First-principles data

At the PBE+D3+U level, Zn2GeSe2S2 in P-42m (2/2 SL) shows a hole mass (harmonic mean over directions) of 0.400 m_e.
At the PBE+D3(BJ) level, an ultrathin sheet of Zn2PI (bilayer, one layer rotated by 180°, I directly above I) (remark: doubtful) shows an electron affinity of 3.74 eV.